{"formula": "Tl2PbCu(NO2)6", "sg": "Fmmm", "xc": "r²SCAN", "N_v at 300 K [per cm³]": 5.3e+19, "energy separation to the next valence band of the same spin [eV]": 1.21, "energy distance to the opposite-spin VBM [eV]": 0.20}
{"formula": "CsBe2UF8", "sg": "R32", "xc": "r2SCAN+U", "total magnetic moment per atom [μ_B/atom]": 0.2}
{"formula": "Sr2Pt4Ge3As", "sg": "P-4m2", "xc": "r²SCAN", "mean Bader charge on strontium atoms [e]": 1.44, "mean Bader charge on platinum atoms [e]": -0.95, "mean Bader charge on germanium atoms [e]": 0.33, "mean Bader charge on arsenic atoms [e]": -0.06}
{"formula": "Rb2NaSrCl5", "sg": "Cmc2_1", "xc": "r2SCAN+rVV10", "number of electrons in occupied 4p states per Rb atom": 6.0, "DOS-weighted average of E − E_VBM over occupied Rb 4p states [eV]": -8.38, "number of electrons in occupied 3p states per Cl atom": 5.8, "DOS-weighted average of E − E_VBM over occupied Cl 3p states [eV]": -0.96}
{"formula": "V4O3F9", "sg": "P1", "xc": "r2SCAN+U", "m_e* (DOS) [m_0]": 13, "N_C (300 K) [per cm³]": 1.2e+21, "separation between the lowest conduction band and the next one of the same spin [eV]": 0.01, "spin splitting between the conduction band edges [eV]": 0.75, "hole effective mass [m_0]": 4.9, "valence-band density-of-states effective mass [m_0]": 7.9}
{"formula": "C10H15NO2S", "sg": "P21", "xc": "r2SCAN+rVV10", "ratio of bulk modulus to shear modulus": 2.07, "longitudinal sound velocity v_L [km/s]": 3.63, "transverse sound velocity [km/s]": 1.96, "mean sound velocity v_m [km/s]": 2.19, "Debye characteristic temperature [K]": 318, "minimum phonon thermal conductivity [W/(m·K)]": 1.0}
{"formula": "GaTaO4", "sg": "I4_1md", "xc": "r²SCAN", "basal-plane hole effective mass [m_0]": 1.8, "effective mass of holes in the c direction [m_0]": 2.3}
{"formula": "6H-CdI2", "sg": "P3m1", "xc": "r2SCAN+rVV10", "slope of E_g versus pressure [meV/GPa]": -67.8, "calculated band gap volume deformation potential [eV]": 1.17, "calculated rate of change of the minimum vertical gap with the natural logarithm of volume [eV]": 0.97, "bulk modulus B [GPa]": 17.3, "measured": "CdI2 (CdI2 type, P-3m1): bulk modulus 18.04 GPa (298 K, isothermal, Hill average of single-crystal elastic constants, Brillouin scattering)"}